First-principles data

| crystal | space group | system | theory | remark | electron effective mass [m₀] |
|---|---|---|---|---|---|
| K3Tl2AuO2Te | P-4m2 | - | LDA | - | 0.67 |
| triclinic C6H22Br4N2Sn | P-1 | - | rVV10 | - | 0.97 |
| orthorhombic niobium(V) oxybromide (NbOBr3) | Aem2 | using the VOBr3 cell parameters | r2SCAN | - | 4.79 |
| SrLa2RuO6 | R-3 | - | r2SCAN | doubtful | 2.70 |
| CH3Cl | P21/c | at 4 GPa | TASK | - | 1.24 |
| monoclinic C5FeO5 | C2/c | (001) in-plane biaxial strain of +2% | rVV10 | doubtful: two programs disagree under rVV10 | 4.56 |
| A-lanthanum(III) oxide | - | +2.4% shear deformation between [0001] and [1-100] | TASK | doubtful | 1.53 |
| monoclinic RuLu2LiO6 | C2/m | - | r2SCAN | doubtful | 1.78 |